Computed values

According to PBEsol + transition-state theory with r2SCAN vibrations, CoSi2 (space group Fm-3m) (stoichiometric crystal) (remark: the same calculation in r2SCAN missed its lab check on diffusion in compounds; a lower path may exist) has a -d ln D/d(1/k_BT) at 300 °C, D being the net-transport (not tracer) diffusivity of Co of 3.16 eV.